Task: estimate the DFT-PBEsol result for monoclinic CaGe4O9 in C2, No. 5.
Answer: bulk modulus 119 GPa

Task: estimate the DFT-r2SCAN result for rhombohedral CdTiBr6 in R-3, No. 148.
Answer: lowest optical phonon at the zone centre (negative if imaginary) 38.49 cm⁻¹, mean electronic relative permittivity 5.926 and long-wavelength refractive index (mean over directions) 2.434

Task: estimate the DFT-PBEsol result for triclinic AgSnCl3 in P1, No. 1.
Answer: calculated band gap 2.6 eV

Q: What does DFT-r2SCAN give for orthorhombic Al2SeS in Pmn21, No. 31?
A: The hole mass (harmonic mean over directions) is 1.089 m_e.